Calculated properties

Within DFT (PBEsol), a neutral zirconium monovacancy (V_Zr) in HfZrTiN3 (space group No. 44) (30-atom cell) is found to have an average outward displacement of the defect's nearest neighbors of 0.055 Å and a largest atomic shift in the host crystal of 0.131 Å.

Within DFT (PBEsol), a neutral Mn-on-Ti antisite in TiMnO3 (space group R3c) (40-atom cell) is found to have an average outward displacement of the defect's nearest neighbors of 0.070 Å and a largest atomic shift in the host crystal of 0.131 Å.

A neutral copper antisite on the calcium site (Cu_Ca) in CaCuO2 (space group No. 123) (32-atom cell) was studied in DFT-LDA, where its average outward displacement of the defect's nearest neighbors equals -0.007 Å and its largest atomic shift in the host crystal equals 0.147 Å.

Within DFT (PBEsol), a neutral selenium monovacancy (V_Se) in Mg4S2SeTe (space group No. 65) (32-atom cell) is found to have an average outward displacement of the defect's nearest neighbors of -0.128 Å and a largest atomic shift in the host crystal of 0.141 Å.

Within DFT (PBEsol), a neutral Al-on-Ga antisite in InGaAl4P4As2 (space group C2) (48-atom cell) is found to have an average outward displacement of the defect's nearest neighbors of 0.002 Å and a largest atomic shift in the host crystal of 0.007 Å.

A neutral iodine antisite on the lithium site (I_Li) in LiGaAsI (space group No. 160) (28-atom cell) was studied in DFT (PBE), where its average outward displacement of the defect's nearest neighbors equals 0.329 Å and its largest atomic shift in the host crystal equals 0.995 Å.

A neutral N vacancy (next to 6 In) in Sc3In2N5 (space group R-3m) (30-atom cell) was studied in DFT (PBEsol), where its average outward displacement of the defect's nearest neighbors equals 0.019 Å and its largest atomic shift in the host crystal equals 0.047 Å.

Within PBE+D3(BJ), a neutral gallium monovacancy (V_Ga) (site 1 of 2) in gamma-GaSe (space group No. 160) (under -1% of biaxial strain in the (0001) plane, 28-atom cell) is found to have an average outward displacement of the defect's nearest neighbors of -0.635 Å and a largest atomic shift in the host crystal of 1.185 Å.

Within DFT (PBE), a neutral phosphorus monovacancy (V_P) in TaNbAsP (space group No. 44) (36-atom cell) is found to have an average outward displacement of the defect's nearest neighbors of 0.017 Å and a largest atomic shift in the host crystal of 0.058 Å.

Within r2SCAN meta-GGA, a neutral tin monovacancy (V_Sn) in Hf2SnSiO8 (space group No. 119) (48-atom cell) is found to have an average outward displacement of the defect's nearest neighbors of 0.054 Å and a largest atomic shift in the host crystal of 0.191 Å.

A neutral tungsten antisite on the molybdenum site (W_Mo) in ordered W0.5Mo0.5Si2 (space group No. 65) (36-atom cell) was studied in DFT (PBEsol), where its average outward displacement of the defect's nearest neighbors equals 0.003 Å and its largest atomic shift in the host crystal equals 0.004 Å.

Within DFT (PBEsol), a neutral barium monovacancy (V_Ba) in Ba2NbSnO6 (space group No. 123) (30-atom cell) is found to have an average outward displacement of the defect's nearest neighbors of 0.076 Å and a largest atomic shift in the host crystal of 0.140 Å.

A neutral Zn vacancy (site 1 of 2) in CdZn2Se3 (space group P63mc) (48-atom cell) was studied in DFT (PBEsol), where its average outward displacement of the defect's nearest neighbors equals -0.129 Å and its largest atomic shift in the host crystal equals 0.341 Å.

Within DFT (PBEsol), a neutral germanium antisite on the silicon site (Ge_Si) (6-fold site) in ordered Ge0.5Si2.5N4 (space group No. 216) (28-atom cell) is found to have an average outward displacement of the defect's nearest neighbors of 0.064 Å and a largest atomic shift in the host crystal of 0.075 Å.

A neutral silver antisite on the aluminum site (Ag_Al) in AgCuAl (space group No. 156) (27-atom cell) was studied in DFT (PBEsol), where its average outward displacement of the defect's nearest neighbors equals 0.022 Å and its largest atomic shift in the host crystal equals 0.086 Å.

Within DFT (PBE), a neutral sulfur monovacancy (V_S) in ordered HgS0.5Se0.5 (space group No. 156) (36-atom cell) is found to have an average outward displacement of the defect's nearest neighbors of -0.097 Å and a largest atomic shift in the host crystal of 2.074 Å.

Within rev-vdW-DF2, a neutral platinum antisite on the tin site (Pt_Sn) in SnPtTe4 (space group No. 10) (24-atom cell) is found to have an average outward displacement of the defect's nearest neighbors of -0.248 Å and a largest atomic shift in the host crystal of 0.264 Å.

Within DFT (PBEsol), a neutral W-on-Mo antisite in W2MoSi6 (space group C222) (36-atom cell) is found to have an average outward displacement of the defect's nearest neighbors of 0.004 Å and a largest atomic shift in the host crystal of 0.007 Å.

Within DFT (PBE), a neutral Ga vacancy (next to 4 As) in InGaAsSb (space group P3m1) (32-atom cell) is found to have an average outward displacement of the defect's nearest neighbors of -0.112 Å and a largest atomic shift in the host crystal of 0.510 Å.

A neutral Zn vacancy (next to 4 S) in Cd3MgZn2S4Se2 (space group P3m1) (36-atom cell) was studied in DFT (PBE), where its average outward displacement of the defect's nearest neighbors equals 0.216 Å and its largest atomic shift in the host crystal equals 0.354 Å.

Within r2SCAN+D3(BJ), a neutral selenium antisite on the molybdenum site (Se_Mo) (site 4 of 4) in ordered MoSe1.25S0.75 (space group No. 1) (24-atom cell) is found to have an average outward displacement of the defect's nearest neighbors of 0.100 Å and a largest atomic shift in the host crystal of 0.242 Å.

Within DFT (PBE), a neutral hafnium monovacancy (V_Hf) (site 3 of 3) in Hf3Zr2C2N3 (space group No. 8) (30-atom cell) is found to have an average outward displacement of the defect's nearest neighbors of 0.128 Å and a largest atomic shift in the host crystal of 0.147 Å.

A neutral Al-on-Pt antisite in PtNi3Al4 (space group P4/mmm) (32-atom cell) was studied in r2SCAN meta-GGA, where its average outward displacement of the defect's nearest neighbors equals 0.020 Å and its largest atomic shift in the host crystal equals 0.058 Å.

Within r2SCAN meta-GGA, a neutral B-on-P antisite in B6N5P (space group R3) (48-atom cell) is found to have an average outward displacement of the defect's nearest neighbors of -0.087 Å and a largest atomic shift in the host crystal of 0.107 Å.

A neutral carbon monovacancy (V_C) in Ge5C3 (space group No. 215) (32-atom cell) was studied in r2SCAN meta-GGA, where its average outward displacement of the defect's nearest neighbors equals 0.035 Å and its largest atomic shift in the host crystal equals 0.395 Å.

A neutral O vacancy in BaHgO2 (space group R-3m) (28-atom cell) was studied in DFT (PBEsol), where its average outward displacement of the defect's nearest neighbors equals -0.228 Å and its largest atomic shift in the host crystal equals 0.228 Å.

A neutral niobium antisite on the ruthenium site (Nb_Ru) in Ti2TaNbRu4 (space group No. 123) (32-atom cell) was studied in DFT (PBE), where its average outward displacement of the defect's nearest neighbors equals -0.005 Å and its largest atomic shift in the host crystal equals 0.039 Å.

A neutral palladium antisite on the lithium site (Pd_Li) in Li2PdH4 (space group No. 139) (28-atom cell) was studied in DFT (PBEsol), where its average outward displacement of the defect's nearest neighbors equals -0.242 Å and its largest atomic shift in the host crystal equals 0.279 Å.

A neutral phosphorus antisite on the aluminum site (P_Al) (next to 4 P) in ordered AlP0.75As0.25 (space group No. 115) (under +1.5% of biaxial strain in the (001) plane, 32-atom cell) was studied in DFT (PBE), where its average outward displacement of the defect's nearest neighbors equals 0.013 Å and its largest atomic shift in the host crystal equals 0.041 Å.

A neutral sulfur monovacancy (V_S) in galena (PbS) (32-atom cell) was studied in DFT (PBE), where its average outward displacement of the defect's nearest neighbors equals -0.055 Å and its largest atomic shift in the host crystal equals 0.055 Å.

A neutral sulfur antisite on the selenium site (S_Se) (site 2 of 2) in ordered ZnS0.6Se0.4 (space group No. 8) (30-atom cell) was studied in DFT (PBE), where its average outward displacement of the defect's nearest neighbors equals -0.089 Å and its largest atomic shift in the host crystal equals 0.091 Å.

A neutral tungsten monovacancy (V_W) in WO3 (space group No. 123) (under -0.5% of biaxial strain in the (001) plane, 32-atom cell) was studied in DFT (PBEsol), where its average outward displacement of the defect's nearest neighbors equals -0.059 Å and its largest atomic shift in the host crystal equals 0.212 Å.